Laves phase Ir$_{3}$Mg$_{2}$Si by PBEsol with the coupling to phonons -> γ 21.04 mJ/(mol K²)
hexagonal CdIr$_{3}$B$_{4}$ (space group P6$_{3}$/m) by DFT-PBEsol -> heat of formation -0.01 eV/atom